Simulation summary

B2 MnZn [Pm-3m] was studied in AM05, where its electronic DOS in a window of about ±0.4 eV centered on the Fermi energy equals 0.669 states/eV per atom and its maximum spin magnetic moment on a single atom equals 3.082 μB. When Mn0.50Zn0.50 (alloy, β1, CsCl type, Pm-3m) is measured, the ordered moment is 3.4 μB (for Mn, canted, total Mn moment, neutron diffraction).

Within r2SCAN, PdSe2 [Pa-3] (+1.5% biaxial strain in the (110) plane) is found to have an electronic DOS in a window of about ±0.4 eV centered on the Fermi energy of 0.565 states/eV per atom, a strain energy per atom of 2.742 meV per atom and a mean in-plane stress σ∥ (positive = tensile) of 1.444 GPa.

cubic CoCu [Fd-3m, #227] was studied in WC, where its electronic DOS in a window of about ±0.4 eV centered on the Fermi energy equals 0.933 states/eV per atom, its spin polarisation near the Fermi level equals -64.67 % and its maximum spin magnetic moment on a single atom equals 1.622 μB.

monoclinic Nb2CN [C2/m, #12] was studied in PBE (remark: doubtful), where its electronic DOS in a window of about ±0.4 eV centered on the Fermi energy equals 0.433 states/eV per atom.

Ba2LaCu3O7 [Pmmm] (+2% biaxial strain in the (001) plane) was studied in PBEsol (remark: doubtful), where its electronic DOS in a window of about ±0.4 eV centered on the Fermi energy equals 0.398 states/eV per atom and its strain energy per atom equals 8.196 meV per atom.

Within LDA, hexagonal TaNbCo4 [P-6m2, #187] (no spin) is found to have an electronic DOS in a window of about ±0.4 eV centered on the Fermi energy of 1.504 states/eV per atom.

Within LDA, monoclinic TiV3O8 [Cm, #8] (-1.2% biaxial strain in the (001) plane) is found to have an electronic DOS in a window of about ±0.4 eV centered on the Fermi energy of 0.442 states/eV per atom, a spin polarisation near the Fermi level of 77.60 % and a maximum spin magnetic moment on a single atom of 1.104 μB.

Within PBEsol, HfNb2Mo3N6 [P3m1] (-1.5% uniaxial strain along [1-100]) is found to have an electronic DOS in a window of about ±0.4 eV centered on the Fermi energy of 0.369 states/eV per atom, a strain energy per atom of 3.079 meV per atom and an applied uniaxial stress (σ > 0 for tension) of -6.553 GPa.